Calculated properties

Ta₃Mo₃S₅NSe₆, freestanding sheet, two widely spaced dopants | mBEEF | density of electronic states g(E) within roughly 0.4 eV on either side of the Fermi level 0.462 states/eV per atom
MgCdZnSe₃(101̄0) (space group P6₃mc), 10.8 Å thick | DFT-PBEsol | IP 5.71 eV
Ga3AlN3As (space group Cm), Cd substituting for Al (site 1 of 2), 1 in 4 | DFT (LDA) (remark: doubtful: it includes the strain energy of another functional's geometry) | substitution energy E_sub 2.66 eV
ZrTaCSn (space group P-3m1), (11-20) surface, 8.2 Å film | HSE12s | density of electronic states g(E) within roughly 0.2 eV on either side of the Fermi level 0.383 states/eV per atom
KCN₆O₂ (space group P1̄) | DFT-PBEsol | Hill shear modulus 7.45 GPa | Young's modulus (Voigt–Reuss–Hill average) 19.42 GPa | Poisson's ratio νH in the Hill approximation 0.303 | polycrystalline P-wave velocity 3.538 km s⁻¹ | transverse sound velocity vt of the polycrystalline aggregate 1.880 km s⁻¹
Ti₂In₂N(101̄1) (space group R3̄m), 10.8 Å thick | r2SCAN+rVV10 | E_vac − EF 3.59 eV
Cs2Sb (space group Pnma), (010) surface, 9.5 Å film | HISS (remark: doubtful) | IP 1.35 eV
Hg2SSe (space group I-42d) | PET-OMAD-S (machine-learned potential) | frequency of the lowest Γ-point optical mode (negative values denote imaginary frequencies) 15.30 cm⁻¹
Cs₂TaBr₆(0001) (space group P3̄m1), 12.5 Å thick | WC | E_vac − EF 3.36 eV
L12 Fe₃Ni(1 1 1), 6.0 Å thick | PET-OMat-S (machine-learned potential) | surface energy 2.22 J/m²
chalcopyrite CdSnP₂, sodium substituting for cadmium (Na_Cd), on 1 of 10 sublattice sites | DFT-HSE06 (remark: doubtful: it includes the strain energy of another functional's geometry) | substitution energy E_sub 1.39 eV
LaSO(1 1 0) (space group Cmce), 10.7 Å thick | DFT (LDA) | electron affinity χ 2.03 eV
BaCaCdAs₂ (space group Cmc2₁), potassium substituting for barium (K_Ba), on 1 of 6 sublattice sites | vdW-DF3-opt1 (remark: doubtful: it includes the strain energy of another functional's geometry) | substitution energy E_sub 1.84 eV
Sr₂MoWO₆ (space group C2/m) | MS1 (remark: doubtful) | density of electronic states g(E) within roughly 0.4 eV on either side of the Fermi level 0.359 states/eV per atom
LaAg₃Al(1 0 0) (space group I4mm), 4.3 Å thick | DFT (LDA) | theoretical band gap Eg 0.00 eV
ScMnPt2 (space group I4/mmm), (100) surface, 6.1 Å film | DFT-PBEsol | density of electronic states g(E) within roughly 0.2 eV on either side of the Fermi level 0.646 states/eV per atom | spin polarisation in the vicinity of the Fermi level -20.27 % | maximum local spin moment 4.157 μ_B
Cd2GeAs4 (space group Pnma), Ga substituting for Ge, 1 in 4 | r2SCAN+rVV10+SOC | theoretical ε(lowest unoccupied) − ε(highest occupied) 0.000 eV
Mg₂SeI₂, freestanding sheet | PBEsol+D3 | theoretical maximum gap around the Fermi energy 2.662 eV | theoretical ε(lowest unoccupied) − ε(highest occupied) 2.662 eV
Ti₂MoRu (space group P4/mmm), neutral interstitial carbon (Cᵢ), calculated in a cell of 32 atoms | v2-sregTM | density of electronic states g(E) within roughly 0.4 eV on either side of the Fermi level 0.764 states/eV per atom
B5N4P (space group I-4), (100) surface, 6.0 Å film | DFT-r2SCAN | electron affinity χ 3.93 eV
CaLa₂Pd (space group Pnma) | DFT-PBEsol | compression modulus 36 GPa
Pb₈Se₃Te₅ (space group Pmm2), neutral missing tellurium atom (v_Te) (site 2 of 3), calculated in a cell of 32 atoms | RS-DDH+SOC (remark: doubtful) | theoretical ε(lowest unoccupied) − ε(highest occupied) 0.000 eV
CsSnSe3 (space group P-1), (100) surface, 11.8 Å film | DFT-PBEsol | theoretical band gap Eg 1.27 eV
Pt2SnBi (space group P-6m2), (11-20) surface, 10.6 Å film | DFT-PBEsol (remark: doubtful) | density of electronic states g(E) within roughly 0.2 eV on either side of the Fermi level 0.452 states/eV per atom
beta-Ge₃N₄ (space group P6₃/m), titanium substituting for germanium (Ti_Ge), on 1 of 12 sublattice sites | DFT-PBEsol | theoretical maximum gap around the Fermi energy 2.229 eV | theoretical ε(lowest unoccupied) − ε(highest occupied) 2.229 eV
AgCu₃ (space group P4/nmm) | EAM (force field) (remark: without LO-TO splitting) | highest optical phonon frequency at Γ 252 cm⁻¹
MnFe₅CoNi₅ (space group P4mm), chromium substituting for iron (Cr_Fe) (site 4 of 5), 20% Cr-doped | DFT-PBEsol | density of electronic states g(E) within roughly 0.4 eV on either side of the Fermi level 1.034 states/eV per atom | spin polarisation in the vicinity of the Fermi level -5.66 % | net spin magnetisation per cell 12.95 μ_B | maximum local spin moment 2.501 μ_B
YRu₂Zn₂C (space group P4/mmm), chlorine substituting for carbon (Cl_C), on 1 of 4 sublattice sites | DFT-r2SCAN | lattice parameter a 4.116 Å | length of lattice vector c 5.532 Å | avg. dopant–NN distance (4 neighbors) 2.313 Å | relative variation of the volume per atom 4.441 %
Fe3CoPd4 (space group C2/m) | DFT-PBEsol | lattice parameter a 8.326 Å | lattice parameter b 3.751 Å | length of lattice vector c 7.511 Å
ZrTe₂(1 0 0) (space group C2/m), 9.5 Å thick | DFT-r2SCAN | E_vac − EF 4.74 eV
Sr2SnO4 (space group Cmce), (110) surface, 10.4 Å film | DFT-PBEsol | electron affinity χ 2.89 eV
Y₆AuAg₅ (space group P2/m) | DFT-PBEsol (remark: doubtful: it relaxed to a cell whose proportions differ from the given one's by over 8%) | elastic-constant Debye temperature TD 237.6 K